Simulation summary

| Formula | Symmetry | Case | Method | Result |
|---|---|---|---|---|
| LaPdGe2Si | #107 | (100) plane strained biaxially by +1% | HISS | calculated E_g 0.00 eV |
| V4B2SnGe | P-6m2 | - | r²SCAN-L | formation energy -0.30 eV atom⁻¹ |